| Formula | Space group | System | Theory | Remark | Isotropic component of the ¹H hyperfine tensor [MHz] | ¹H anisotropic hyperfine constant b (A∥ = a + 2b) [MHz] | Voronoi atomic spin population ρ [electrons] |
|---|---|---|---|---|---|---|---|
| monoclinic HfO2 | No. 14 | N–H defect pair (N_i–H_i), charge +1, spin 1/2, about C1 symmetry, nucleus: H with 1 N at 1.05 Å and 1 Hf at 2.48 Å, part of the defect, 1.05 Å from the atom with the most spin | PBEsol on HSE06 geometries | this charge is never the stable one | -32.8 | 21.3 | 0.036 |
| diamond cubic Si | - | H–vacancy defect pair (H_i–V_Si), charge -1, spin 1, about C3v symmetry, nucleus: H with 1 Si at 1.48 Å, part of the defect, 2.72 Å from the atom with the most spin | DD-PBE0 on HSE06 geometries | the ground state is unsure | -1.52 | 0.46 | 0.086 |
| α-quartz SiO2 | - | H–As defect pair (H_i–As_Si), charge -1, spin 1/2, about C1 symmetry, nucleus: H with 1 O at 0.97 Å, part of the defect, 2.55 Å from the atom with the most spin | r2SCAN on HSE06 geometries | this charge is never the stable one | 0.09 | 3.75 | 0.015 |
| 4H-SiC | No. 186 | H–P defect pair (H_i–P_C), 4H polytype, charge +1, spin 1/2, on the hexagonal site of C, about Cs symmetry, nucleus: H with 1 P at 1.72 Å and 1 Si at 1.95 Å, part of the defect and with the most spin | DD-PBE0 on HSE06 geometries | this charge is never the stable one | 760 | 2.12 | 0.357 |
| theta-Al2O3 | No. 12 | H at an interstitial site (H_i), charge 0, spin 1/2, about Cs symmetry, nucleus: H with 1 O at 1.52 Å, part of the defect and with the most spin | DD-PBE0 on HSE06 geometries | this charge is never the stable one | 968 | 8.08 | 0.548 |